Crystal, Symmetry, Case, Functional, Remark, Result
cubic ZrN, Fm-3m, "one S atom captured by the N monovacancy, S coordination: 6 Zr, incl. E_f(V_N) vs. elemental N, S source: S2 gas", RPBE on rescaled r²SCAN geometries, not checked against measurements, solution energy (without zero-point energy) 1.72 eV; solution energy (with zero-point energy from r2SCAN) 1.77 eV
reaction Al(CH3CH(CH2)CH3)(Me-amd)* → Al(Me-amd)* + CH3CH(CH2)CH3* on Al/Cu-terminated η2-CuAl(001) (axes b < c < a), -, "Me-amd: N,N'-dimethylacetamidinate", harmonic transition-state theory on r²SCAN+rVV10//rev-vdW-DF2, the same calculation in rev-vdW-DF2 missed its lab check on barriers; a much lower path may exist, "log10 of the forward rate constant in s⁻¹ (200 °C) -1.4; log10 of the forward rate constant in s⁻¹ (300 °C) 1.8; log10 of the forward rate constant in s⁻¹ (400 °C) 4.0; log10 of the backward rate constant in s⁻¹ (300 °C, per site at unit coverages) 8.3"
ZnO, -, "Ag–N complex (Ag_Zn–N_O), charge +2, spin 1, about Cs symmetry, nucleus: Ag with 1 N at 2.13 Å and 2 O at 2.25 Å, part of the defect, 2.13 Å from the atom with the most spin", PBEsol on HSE06 geometries, -, net spin on the atom (in its Voronoi cell) 0.172 electrons
hexagonal Hf, P63/mmc, "vacancy-trapped chlorine, vacancies in thermal equilibrium, HCl and H2 partial pressures of 1 bar each, neglecting compound formation", r2SCAN, not checked against measurements, log10 of the solubility in Cl atoms per host atom (100 °C) -26.2; log10 of the solubility in Cl atoms per host atom (400 °C) -16.4; log10 of the solubility in Cl atoms per host atom (800 °C) -11.7
amorphous In-Ga-Zn oxide (In:Ga:Zn = 1:2:1), -, "O atom (bonded to 2 Ga and 1 Zn; 3.50 Å from the defect) at an O vacancy (charge 0; the missing O was bonded to 1 In, 1 Ga and 1 Zn; nearest metals Ga at 1.7 Å, Zn at 1.7 Å, In at 2.9 Å, Ga at 3.1 Å and Ga at 3.2 Å)", r2SCAN, not checked against measurements; a learned potential made the glass; includes a lasting rearrangement of the glass; with the core hole its sign may differ, initial-state O 1s binding-energy shift (relative to its element's mean in the defect-free film) 0.05 eV; initial-state O 1s binding-energy shift (relative to the same atom without the defect) -0.11 eV
cubic TiC, Fm-3m, "S_i diffusion, in its stable configuration S displaces C and occupies its site, at the highest-energy transition state for 3D diffusion, S coordinated by 2 C and 2 Ti", r2SCAN, "rough, from a coarse k-mesh", relaxation volume 19.9 Å³
reaction Mo((CH3)3CN)2(N(CH3)2)2* + O* → Mo(CH3C(CH2)(CH3)N)((CH3)3CN)(N(CH3)2)2* + OH* on Mo(321) precovered with 7.8 O per nm², -, supercell area of 1.67 nm², rev-vdW-DF2, "this method missed its lab check on clean surfaces' barriers; the layer rearranges into a higher form than its reference, and a lower one may exist; it may split as it lands", activation barrier from the separately adsorbed reactants 1.41 eV
amorphous InGaZnO4 surface carrying 6.9 × 10¹⁴ OH/cm², -, "band of the symmetric Zn-O stretch of O bonded to Al and two Zn (mixed with the Zn-O stretch of OH bonded to two Zn; In-O stretch of OH bonded to Al and In; one mode per cell) at the reacting site after the step O-AlCl2* + H2O → O-AlCl(OH)* + HCl (earlier: AlCl3 monomer binds at O-H and loses Cl as HCl), 1.2 nm² surface cell", r²SCAN+rVV10, "one small patch, and a learned potential made the glass; the product may have lower forms", mean length of the stretching bonds 1.933 Å
"4H-SiC(0001), with one OH on each top Si atom", -, "ordered monolayer of the aminosilane C16H37NSi (O-H* + R-SiMe2(NMe2) → O-SiMe2R* + HNMe2, R = dodecyl), 2.44 molecules per nm², 1 per cell", rev-vdW-DF2, not checked against measurements; on the hexagonally stacked one of this polytype's two terraces, "reaction energy per molecule (from the uncoated surface and the gas, negative if favourable) -0.90 eV; reaction energy per area (from the uncoated surface and the gas, negative if favourable) -2.2 eV/nm²"
clean Cu(111), -, "surface Cu atom (bonded to H and 9 Cu, and to B of the adsorbate; 0.1 Å above the adsorbate-free surface's top heavy atom) beside the adsorbed product of the step B2H6 → H* + B2H5* (B2H6 dissociates at its B-H bond), surface coverage 1.14 nm⁻²", r²SCAN on r²SCAN+rVV10 geometries, the product may have lower forms, "Bader charge of Cu (ground state) 0.10 e; Bader charge of Cu (with the core hole, counting its charge) 0.61 e"
"In-Ga-Zn oxide (amorphous, 2:1:3 metal atomic ratio)", -, "O atom (bonded to 1 Ga and 2 Zn; 2.60 Å from the defect) at interstitial H (charge +1; as a hydroxyl; nearest metals In at 2.5 Å, In at 2.7 Å, In at 2.8 Å, Zn at 2.9 Å and Zn at 3.1 Å)", HSE06 on r²SCAN geometries, such values missed their lab check; a learned potential made the glass, quadrupole coupling C_Q of ¹⁷O 4.38 MHz
the aqueous cleavage of the Si-O bond of Si(OH)3-OGa(OH)2(H2O) (a cluster model of a silicate of Ga) by HF2⁻, -, "3 further explicit waters, etchant at 1 mol/L, associative path", ωB97M-V/SMD//B3LYP-D4, "this method missed its lab check; includes the metal's uptake of water; the metal may hold too few waters; forms with a further bridge, which can be much lower, were left out", electronic energy of the reactant complex relative to the separated reactants -108.9 kJ/mol
the gas-phase ligand exchange Hf(N(CH3)2)4 + AlH(CH3)2 → HfH(N(CH3)2)3 + Al(N(CH3)2)(CH3)2, -, -, ωB97X-D3(BJ), -, reaction entropy at 298 K and 1 bar -15.7 J/(mol K); zero-point contribution to the reaction enthalpy 6.0 kJ/mol
Ir(C2H4)2(acac) adsorbate on Ir(211) in the presence of 7.7 pre-adsorbed NH per nm², -, "1.82 nm² cell, acac: acetylacetonate", optB88-vdW//rev-vdW-DF2, the same calculation in rev-vdW-DF2 missed its lab check on clean surfaces; it may split as it lands; it binds differently on the clean surface, change in adsorption energy from the clean surface (positive if weaker) 1.42 eV
gaseous VO(OMe), -, name: methoxooxovanadium, G0W0@ωB97X-D3(BJ)//ωB97X-D3(BJ), not checked against measurements, "binding energy of occupied level 7 (counted from the highest, with levels of like energy grouped) 21.9 eV; binding energy of occupied level 8 (counted from the highest, with levels of like energy grouped) 26.8 eV; binding energy of occupied level 9 (counted from the highest, with levels of like energy grouped) 30.1 eV"
ordered In0.5Ga0.5As, -, "Ga PKA, CuAu-ordered zinc blende, PKA bonded to 4 As, 144-atom supercell, 0 K, recoil along [-0.41 -1 -0.02], 41° from the nearest bond direction, impact parameter 1.3 Å to the As atom 4.7 Å ahead, single trajectory at E_PKA = 24.8 eV", r²SCAN molecular dynamics, -, distance of the struck atom from its site (at 652.86 fs) 5.12 Å; distance of the struck atom from its site (at 975.36 fs) 4.76 Å; distance of the struck atom from its site (at 1462.86 fs) 5.86 Å